When neutral Ta(Ge) in AlTa₄Ge (I422, #97) (24-site supercell, all Δμ = 0 relative to the elemental phases) is calculated with r²SCAN, the E_f is 3.6 eV.

We ran r²SCAN on neutral V(Si) (next to 2 C) in Ge₃Si₄C₃ (Cm, #8) (30-site supercell, all Δμ = 0 relative to the elemental phases) (remark: doubtful: two programs disagree under PBEsol) and found that its E_f is 0.3 eV.

We ran HSE on neutral V(In) (next to 4 In, 7 Mg and 1 Zn) in ordered Mg₀.₈Zn₀.₂In (P1̄, #2) (30-site supercell, all Δμ = 0 relative to the elemental phases) (remark: doubtful: it includes the strain energy of another functional's geometry) and found that its E_f is 0.6 eV.

We ran SOGGA on neutral V(Zr) (site 3 of 5) in ordered Zr₃In₀.₂₅Al₀.₇₅ (P4/mmm, #123) (32-site supercell, all Δμ = 0 relative to the elemental phases) (remark: doubtful: it includes the strain energy of another functional's geometry) and found that its E_f is 2.5 eV.

When neutral P(As) (site 2 of 3) in Al₂In₄P₃As₃ (R3, #146) (24-site supercell, all Δμ = 0 relative to the elemental phases) is calculated with SOGGA, the E_f is -0.1 eV.

When neutral Oᵢ in ZnCo₂Rh₉ (P4/mmm, #123) (48-site supercell, all Δμ = 0 relative to the elemental phases) is calculated with GGA-PBEsol, the E_f is 0.8 eV.

We ran HSE06+D3(BJ) on neutral V(Se) (site 2 of 5) in ordered Zr₀.₂Ti₀.₈Se₂ (P3̄m1, #164) (45-site supercell, all Δμ = 0 relative to the elemental phases) (remark: doubtful: it includes the strain energy of another functional's geometry) and found that its E_f is 3.0 eV.

When neutral Ge(Zn) in ZnMgSrGe₂ (I4̄m2, #119) (25-site supercell, all Δμ = 0 relative to the elemental phases) is calculated with mBEEF (remark: doubtful: it includes the strain energy of another functional's geometry), the E_f is 0.8 eV.

We ran HSE on neutral V(Ge) (site 3 of 6) in ordered Ge₀.₆Si₀.₄ (Imm2, #44) (30-atom simulation cell, Ge-rich chemical potentials) (remark: doubtful: it includes the strain energy of another functional's geometry) and found that its E_f is 3.8 eV.

When neutral V(S) (site 2 of 2) in a sheet of ZrS₂Br₂ (30-site supercell, all Δμ = 0 relative to the elemental phases) is calculated with r²SCAN+D3(BJ)-ATM (remark: doubtful: it includes the strain energy of another functional's geometry), the E_f is 0.4 eV.

When a neutral O vacancy (next to 2 Na and 2 Zn) in KNaZn3O4 (Cm) (27-atom cell, from the pure elements) is calculated with r²SCAN, the E_f is 4.4 eV.

We ran HSE on neutral Arᵢ in GaNb₂N (P6₃/mmc, #194) (32-site supercell, all Δμ = 0 relative to the elemental phases) (remark: doubtful: it includes the strain energy of another functional's geometry) and found that its E_f is 8.6 eV.

When neutral V(Y) (site 2 of 2) in HfY₂CaP₄ (P2/m, #10) (32-site supercell, all Δμ = 0 relative to the elemental phases) is calculated with rev-vdW-DF2 (remark: doubtful: it includes the strain energy of another functional's geometry), the E_f is 7.1 eV.

When neutral Cuᵢ in Zn₇S₄Te₃ (R3m, #160) (42-site supercell, all Δμ = 0 relative to the elemental phases) is calculated with r²SCAN, the E_f is 2.5 eV.

We ran r²SCAN+D3(BJ)-ATM on neutral Ti(Zn) in ZnRh₉Ti₂ (P4/mmm, #123) (48-site supercell, all Δμ = 0 relative to the elemental phases) and found that its E_f is -2.2 eV.

We ran PET-OMAD-S (machine-learned potential) on neutral Inᵢ in AlGa₃In₃Sb₇ (P1, #1) (28-site supercell, all Δμ = 0 relative to the elemental phases) and found that its E_f is 1.2 eV.

When neutral V(Hg) (site 4 of 7) in ordered Cd₀.₁₂₅Hg₀.₈₇₅S₀.₃₇₅Te₀.₆₂₅ (P1, #1) (32-site supercell, all Δμ = 0 relative to the elemental phases) is calculated with PET-MAD-S 1.6 (machine-learned potential), the E_f is 1.4 eV.

We ran r²SCAN on neutral V(Pt) (next to 10 Ni and 2 Pt) in Ni₅Pt₃ (Cmmm, #65) (32-atom simulation cell, Pt-rich chemical potentials) and found that its E_f is 1.8 eV.

We ran BLYP on neutral Sc(Hf) in Hf₂Sc₂N₃ (P1̄, #2) (28-site supercell, all Δμ = 0 relative to the elemental phases) (remark: doubtful: it includes the strain energy of another functional's geometry) and found that its E_f is -0.6 eV.

When neutral Bᵢ in ordered YIr₂Ge₀.₅Si₁.₅ (P4̄m2, #115) (30-site supercell, all Δμ = 0 relative to the elemental phases) is calculated with PET-OMat-S (machine-learned potential), the E_f is 1.2 eV.

We ran GAM on neutral Zr(Zn) in Zn₂PdZr₂ (P4/mbm, #127) (30-site supercell, all Δμ = 0 relative to the elemental phases) (remark: doubtful: it includes the strain energy of another functional's geometry) and found that its E_f is 1.8 eV.

We ran SevenNet-0 (machine-learned potential) on neutral V(P) (site 2 of 3) in ordered InP₀.₅Sb₀.₅ (Pm, #6) (24-site supercell, all Δμ = 0 relative to the elemental phases) and found that its E_f is 1.5 eV.

We ran GGA-PBEsol on neutral V(Cu) (next to 2 Cu and 10 Pd) in Cu₃Pd₇ (C2/m, #12) (30-atom simulation cell, Pd-rich chemical potentials) and found that its E_f is 1.4 eV.

When neutral V(Ge) in Ca₂RhGeSn (C2/m, #12) (30-site supercell, all Δμ = 0 relative to the elemental phases) is calculated with r²SCAN, the E_f is 2.5 eV.

When neutral Ga(In) (site 4 of 4) in Ga₃In₄P₆As (Cm, #8) (42-site supercell, all Δμ = 0 relative to the elemental phases) is calculated with GGA-PBEsol, the E_f is -0.4 eV.

When neutral V(Mn) (site 2 of 2) in Bi₂MnTe₄ (P1̄, #2) (28-site supercell, all Δμ = 0 relative to the elemental phases) is calculated with MACE-MPA-0 (machine-learned potential) (remark: not the ground state), the E_f is 0.4 eV.

We ran rVV10 on neutral Oᵢ in ordered HfS₀.₂₅Se₀.₂₅Te₁.₅ (Pm, #6) (24-site supercell, all Δμ = 0 relative to the elemental phases) and found that its E_f is -4.2 eV.

When neutral Ca(Ba) (site 2 of 2) in ordered Ba₀.₇₅Ca₀.₂₅Te (Cmmm, #65) (32-site supercell, all Δμ = 0 relative to the elemental phases) is calculated with r²SCAN+D3(BJ)-ATM (remark: doubtful: it includes the strain energy of another functional's geometry), the E_f is 0.5 eV.

We ran r²SCAN on neutral Zr(Mn) in ZrMnO₃ (R3c, #161) (40-site supercell, all Δμ = 0 relative to the elemental phases) (remark: doubtful: two programs disagree under PBEsol) and found that its E_f is -0.4 eV.

When neutral V(Ba) in RuLaBa₂O₆ (R3̄, #148) (30-site supercell, all Δμ = 0 relative to the elemental phases) is calculated with vdW-DF-cx (remark: not the ground state; doubtful: it includes the strain energy of another functional's geometry), the E_f is 7.6 eV.

We ran GGA-PBEsol on neutral Sbᵢ in MoBaSbO₆ (P312, #149) (27-site supercell, all Δμ = 0 relative to the elemental phases) (remark: doubtful: the cell isn't fully relaxed) and found that its E_f is 3.5 eV.

When neutral V(O) (3-fold site) in CrVO4-type AlPO₄ (48-site supercell, all Δμ = 0 relative to the elemental phases) is calculated with LDA (remark: doubtful: it includes the strain energy of another functional's geometry), the E_f is 5.9 eV.